At the r2SCAN+D3(BJ) level, Al2PAs (P3m1) (+3.6% biaxial strain in the (0001) plane, other dimensions held) shows an energy relative to the unstrained structure of 34.24 meV per atom and a mean biaxial stress (tension positive) of 6.576 GPa.
At the revTPSS level, Co2MoTa (Cmmm, #65) (+1.2% shear strain between [001] and [100]) shows an energy relative to the unstrained structure of 0.175 meV per atom and a shear stress of 0.350 GPa.